According to r2SCAN+rVV10, Y2ZrN2S2 (space group I4/mcm) has an E_f of -2.0 eV per atom.
According to r²SCAN, Zn2AuInO4 (zinc gold indium oxide) (space group No. 160) (species: O2, start: crystal) (remark: the crystal is unstable) has a ΔE for O2 release of 0.20 eV per molecule.
According to r²SCAN, Y2O2(CN2) (space group Fmmm) has a bulk modulus of 132 GPa.
At the r2SCAN+rVV10 level, Y3BiO6 (space group I41/acd) shows an E_f of -3.3 eV per atom.
According to r²SCAN, Er2Al3N5 (erbium aluminum nitride) (space group No. 31) has a volumetric mass density of 6.93 g/cm3 and an energy relative to competing phases of 179 meV/atom.
At the r²SCAN level, FeRhGe (iron rhodium germanide) (space group No. 189) shows a volumetric mass density of 9.07 g/cm3, an energy relative to competing phases of 141 meV/atom, a cohesive energy of the solid of 4.90 eV per atom and a DOS(EF) of 0.49 per eV per atom.
According to r²SCAN, Fe4Al9 (space group I4/mmm) has an E_f of -0.2 eV per atom.
According to r2SCAN+U, the (100) surface of CuFeO2 (space group P41212) has a γ_surf of 0.6 J/m^2.
At the r²SCAN level, Ba10Ni5O17 (barium nickel oxide) (space group No. 71) shows a bulk modulus of 88 GPa.
At the r²SCAN level, W2MnB2 (space group Cmmm) shows an E_f of -0.4 eV per atom.
According to r²SCAN, KBaSb (potassium barium antimonide) (space group No. 216) has a bulk modulus of 21 GPa.
According to r2SCAN+rVV10, CaCdO3TeV (space group No. 4) has a mean atomic volume of 20 A^3/atom.
At the r²SCAN level, GeTeS (space group P21/c) shows a magnetization M of 0.0 μ_B/atom.
At the r2SCAN+rVV10 level, the (11-23) facet of arsenic pentafluoride (AsF5) (space group No. 155) shows a γ_surf of 0.1 J/m^2.
According to r²SCAN, Mg2GeO4 (space group Imma) has a bulk modulus of 163 GPa. Measurements on Mg2GeO4 (olivine, Pnma) find a bulk modulus of 120 GPa (single crystal, 298 K, adiabatic).
According to r2SCAN+U, Li14Cu2Os7Ta9O48 (space group R3) has an E_f of -2.3 eV per atom.